{"compound": "elementary step N2O* → NO* + N* on O-covered Rh(111) with 9.9 preadsorbed O atoms per nm²", "system": "in-plane cell area 1.01 nm²", "method": "rev-vdW-DF2", "remark": "this method missed its lab check on clean surfaces' barriers; the barrier may be far too high, as the path may not begin at the reactant's lowest pose; the layer rearranges into a higher form than its reference, and a lower one may exist; the search may have missed a lower arrangement of the layer; the saddle is mainly another motion than the bond's breaking", "activation barrier from the adsorbed reactant [eV]": 1.48, "energy of the transition state relative to the gas-phase reactant [eV]": 1.26}
{"compound": "the reaction SiClF* → SiCl* + F* on Co/Si-terminated CoSi2(110)", "method": "r2SCAN+rVV10//rev-vdW-DF2", "remark": "the same calculation in rev-vdW-DF2 missed its lab check", "activation barrier from the adsorbed reactant [eV]": 0.73}
{"compound": "CH2OH* → HCHO* + H* on Si/Ti-terminated Ti5Si3(0001)", "method": "rev-vdW-DF2", "remark": "this method missed its lab check; the program warned about an electronic state", "activation barrier from the adsorbed reactant [eV]": 0.58}
{"compound": "CH3CHCH2_ads → CH3CCH2_ads + H_ads on aluminum-terminated NiAl(100)", "method": "RPBE//rev-vdW-DF2", "activation barrier from the adsorbed reactant [eV]": 1.24, "energy of the transition state relative to the gas-phase reactant [eV]": 0.25}
{"compound": "reaction Al(acac)Cl* → AlCl* + acac* on Al/Cu-terminated η2-CuAl(001) (axes b < c < a)", "system": "acac: acetylacetonate", "method": "optB88-vdW//rev-vdW-DF2", "remark": "the same calculation in rev-vdW-DF2 missed its lab check", "activation barrier from the adsorbed reactant [eV]": 1.74}
{"compound": "reaction Ti(CH3CH(CH3)O)2* → Ti(CH3CH(CH3)O)(CH3C(CH3)O)* + H* on Si/Ti-terminated C54-TiSi2(131) (axes a < b < c)", "method": "optB88-vdW//rev-vdW-DF2", "remark": "the same calculation in rev-vdW-DF2 missed its lab check; the barrier may be too low, as DFT didn't follow the whole path", "activation barrier from the adsorbed reactant [eV]": 0.99}
{"compound": "SiClI* → SiCl* + I* on the Sc/Si-terminated ScSi(010) surface (lattice constants c < a < b)", "method": "r2SCAN+rVV10//rev-vdW-DF2", "remark": "the same calculation in rev-vdW-DF2 missed its lab check", "activation barrier from the adsorbed reactant [eV]": 0.28}
{"compound": "reaction AlH3(N(CH3)3)* → AlH3* + N(CH3)3* on Al-terminated RuAl(100) precovered with 13.0 F per nm²", "system": "in-plane cell area 1.07 nm²", "method": "optB88-vdW//rev-vdW-DF2", "remark": "the same calculation in rev-vdW-DF2 missed its lab check on clean surfaces' barriers; the layer rearranges into a higher form than its reference, and a lower one may exist; an adsorbed state may be short-lived; the surface itself rearranges; only an estimate, as no saddle converged", "activation barrier from the adsorbed reactant [eV]": 1.47}